We ran DFT-PBEsol on the (11-20) surface plane of PtCoO2 in R-3m (5.6 Å thin film) and found that its mean NN distance is 1.874 Å, its separation of the film's two opposite outermost atomic planes is 4.185 Å and its shortest interatomic distance d_min is 1.836 Å.
We ran DFT-PBE on the (001) surface plane of rutile HfO2 (6.4 Å thin film) and found that its mean NN distance is 1.958 Å, its separation of the film's two opposite outermost atomic planes is 4.991 Å and its shortest interatomic distance d_min is 1.935 Å.
When the (100) surface plane of ordered Ga0.6Al0.4Sb in Imm2 (4.3 Å thin film) is calculated with DFT-r2SCAN, the mean NN distance is 2.609 Å, the separation of the film's two opposite outermost atomic planes is 2.744 Å and the shortest interatomic distance d_min is 2.602 Å.
We ran PBE+D3(BJ) on a sheet of BiSbTe3 in R3m (1L) and found that its mean NN distance is 3.051 Å, its z_max − z_min of the atomic positions is 7.493 Å and its a-axis lattice constant is 4.294 Å.
When the (110) surface plane of Ru2PtNi in Pmmm (6.5 Å thin film) is calculated with DFT-r2SCAN, the mean NN distance is 2.516 Å, the separation of the film's two opposite outermost atomic planes is 4.344 Å and the shortest interatomic distance d_min is 2.429 Å.
We ran DFT-PBEsol on the (010) surface plane of BaGa2As2 in P2_1/c (19.7 Å thin film) and found that its mean NN distance is 2.615 Å, its separation of the film's two opposite outermost atomic planes is 17.84 Å and its shortest interatomic distance d_min is 2.309 Å.
When a sheet of BiSbSe2Te in R3m (N = 3 layers) is calculated with PBE+D3(BJ), the mean NN distance is 2.904 Å, the z_max − z_min of the atomic positions is 26.48 Å and the mean spacing of neighbouring layers is 9.631 Å.
When the (11-20) surface plane of CrSi in P6_3/mmc (8.3 Å thin film) is calculated with DFT-PBE, the mean NN distance is 2.334 Å, the separation of the film's two opposite outermost atomic planes is 6.289 Å and the shortest interatomic distance d_min is 2.315 Å.
When the (10-10) surface plane of Zr3C2N in P6_322 (14.6 Å thin film) is calculated with DFT-PBEsol, the mean NN distance is 2.240 Å, the separation of the film's two opposite outermost atomic planes is 12.90 Å and the shortest interatomic distance d_min is 2.085 Å.
We ran DFT-PBEsol on the (11-20) surface plane of In4NP2As in R3m (8.1 Å thin film) and found that its mean NN distance is 2.381 Å, its separation of the film's two opposite outermost atomic planes is 7.169 Å and its shortest interatomic distance d_min is 2.075 Å.
When the (100) surface plane of PtNiSi2 in Pmn2_1 (7.0 Å thin film) is calculated with DFT-PBE, the mean NN distance is 2.321 Å, the separation of the film's two opposite outermost atomic planes is 5.237 Å and the shortest interatomic distance d_min is 2.245 Å.
We ran DFT-PBEsol on the (100) surface plane of InPb4Te5 in I4/mmm (9.0 Å thin film) and found that its mean NN distance is 3.008 Å, its separation of the film's two opposite outermost atomic planes is 8.156 Å and its shortest interatomic distance d_min is 2.892 Å.
We ran PBE+D3(BJ) on a sheet of 1T-PtSe2 (N = 4 layers) and found that its mean NN distance is 2.522 Å, its z_max − z_min of the atomic positions is 17.24 Å and its mean spacing of neighbouring layers is 4.881 Å.
When a (100) film of SrSnP (thickness ≈ 9 Å, indices referred to the ordered cell, Bi substituted for the outermost Sn) is calculated with DFT-PBEsol, the mean NN distance is 2.650 Å, the z_max − z_min of the atomic positions is 6.588 Å and the substituent–host NN distance in the slab is 2.497 Å.
We ran DFT-PBEsol on the (11-20) surface plane of ordered Na0.5Li2.5P in P3m1 (8.6 Å thin film) and found that its mean NN distance is 2.503 Å, its separation of the film's two opposite outermost atomic planes is 7.821 Å and its shortest interatomic distance d_min is 2.324 Å.
We ran DFT-PBEsol on the (0001) surface of alpha-quartz SiO2 in P3121 (7.3 Å film) and found that its mean NN distance is 1.588 Å, its separation of the film's two opposite outermost atomic planes is 6.441 Å and its shortest interatomic distance d_min is 1.524 Å.
When the (11-20) surface plane of CsAsF6 in R-3 (3.7 Å thin film) is calculated with DFT-r2SCAN, the mean NN distance is 1.911 Å, the separation of the film's two opposite outermost atomic planes is 2.722 Å and the shortest interatomic distance d_min is 1.740 Å.
We ran DFT-PBEsol on the (110) surface of rock-salt SrTe in Fm-3m (7.0 Å film) and found that its mean NN distance is 3.256 Å, its separation of the film's two opposite outermost atomic planes is 4.744 Å and its shortest interatomic distance d_min is 3.205 Å.
We ran DFT-PBEsol on the (100) surface plane of melilite-type La2Si3N4O3 (11.7 Å thin film) and found that its mean NN distance is 1.774 Å, its separation of the film's two opposite outermost atomic planes is 10.31 Å and its shortest interatomic distance d_min is 1.578 Å.
When the (010) surface of Ga5AlP6 in Cm (11.5 Å film) is calculated with DFT-PBEsol, the mean NN distance is 2.335 Å, the separation of the film's two opposite outermost atomic planes is 10.06 Å and the shortest interatomic distance d_min is 2.317 Å.
We ran DFT-PBEsol on the (101) surface plane of Ba2Mg in I4/mcm (11.2 Å thin film) and found that its mean NN distance is 3.554 Å, its separation of the film's two opposite outermost atomic planes is 9.238 Å and its shortest interatomic distance d_min is 3.326 Å.
We ran DFT-PBE on the (110) surface of TiVGe2Si2 in F222 (6.3 Å film) and found that its mean NN distance is 2.452 Å, its separation of the film's two opposite outermost atomic planes is 5.921 Å and its shortest interatomic distance d_min is 2.399 Å.
We ran DFT-r2SCAN on the (11-20) surface plane of O3-KCrS2 (7.2 Å thin film) and found that its mean NN distance is 2.532 Å, its separation of the film's two opposite outermost atomic planes is 6.446 Å and its shortest interatomic distance d_min is 2.278 Å.
When the (110) surface of CdO in F-43m (9.1 Å film) is calculated with DFT-PBE, the mean NN distance is 2.176 Å, the separation of the film's two opposite outermost atomic planes is 7.308 Å and the shortest interatomic distance d_min is 2.107 Å.